First-principles data

- adsorbate-free Nb(110) surface, ordered monolayer of the thiol C4H10S (R-SH → RS* + ½ H2, R = butyl), 5.21 molecules per nm², 2 per cell: rev-vdW-DF2 (remark: this kind of calculation missed its lab check) film thickness from the topmost atom of the uncoated substrate to the topmost atom of the monolayer, ignoring hydrogen 6.5 angstrom
- reaction SiHCl3* → SiCl3* + H* on Si-terminated IrSi(011) (axes b < a < c) precovered with 2.5 CH2CHCH2 per nm², 1.57 nm² cell: RPBE//rev-vdW-DF2 (remark: the saddle has no imaginary mode on a rigid slab) apparent activation barrier, referenced to the gas-phase reactant 1.61 eV, ΔΔE_TS (covered − clean, each vs. gas phase) 1.21 eV
- θ-Al<sub>2</sub>O<sub>3</sub>, Mg<sub>Al</sub>-Ga<sub>Al</sub> complex, charge 0, spin 1/2, on the Al site with 4 O at a mean 1.77 Å and the Al site with 6 O at a mean 1.93 Å, about C1 symmetry, nucleus: Al with 6 O at 1.87 to 1.97 Å, 1.97 Å from the atom with the most spin: DD-PBE0 on HSE06 geometries (remark: HSE06, which gave the structure, may spread the hole too far) aluminum-27 nuclear quadrupole coupling eQV_zz/h 5.61 MHz, net unpaired spin inside the atomic Voronoi polyhedron -0.006 electrons
- amorphous In-Zn oxide (In:Zn = 5:1), 12 Zn atoms, defect-free, quenched sample 7: r²SCAN (remark: not checked against measurements; a learned potential made the glass) one-sigma scatter of initial-state 1s BE shifts among Zn atoms 0.23 eV, minimum initial-state ΔBE(Zn 1s) referenced to the average BE -0.57 eV, largest upward shift of the Zn 1s core-level binding energy from its site-averaged value (initial-state model) 0.37 eV
- Si<sub>0.5</sub>Ge<sub>0.5</sub>(100) surface with OH on the Si atom and H on the Ge atom of every dimer, on alternating sides of the dimer row, etch step (*GeH)(*Si)2Si(OH) + HBr(g) → (*GeH)(*Si)2SiBr + H2O(g) (HBr replacing OH), at the Si that starts bonded to O at 1.66, Si at 2.35, Si at 2.36 and Ge at 2.47 Å, whose 1.66 Å bond breaks, 1.22 nm² cell: HSE06-D3(BJ)//r2SCAN+rVV10 with a ωB97M-V cluster correction (remark: not checked against measurements; one random arrangement of the alloy) E<sub>ads</sub> of the reactant (negative if bound) -0.40 eV, overall reaction energy (isolated reactants to isolated products) -0.36 eV, reaction energy from separated reactants to adsorbed products -0.73 eV, desorption energy of the gas-phase product 0.36 eV
- shorted FeCAP made of (001)-oriented Pca21 HfO<sub>2</sub> and Mo(110) electrodes, 8 cation planes thick, bcc Mo strained to fit the film, abrupt single-domain model, polarization counted from cubic fluorite, with 1/2 H added for each outermost cation at its top interface, polarized toward the top interface: r2SCAN+rVV10 (remark: not checked against measurements) out-of-plane polarization at the film center normalized to the bulk value 104 %
- Co monomer at an A step (square microfacet) on Ru(0001): r2SCAN+rVV10 (remark: this method missed its lab check on barriers; the program warned about an electronic state; the slab's magnetism may be an artefact) step-descent barrier by exchange, from the upper step edge 0.611 eV, saddle-point energy for step descent by exchange relative to the terrace-diffusion saddle point 0.621 eV
- Cu<sub>2</sub>O(111) (clean surface), etch step F2(g) → F (on 1 Cu) + F (on 3 Cu), with the surface's Cu-Cu and Cu-Cu formed, and Cu-Cu and Cu-Cu parted (F2 breaking its F-F bond), 1.24 nm² cell: RPBE//r2SCAN+rVV10 (remark: not checked against measurements; a state is metallic, and so sensitive to the k-mesh; the surface is metastable, as it has a lower form) reaction energy from separated reactants to product -4.58 eV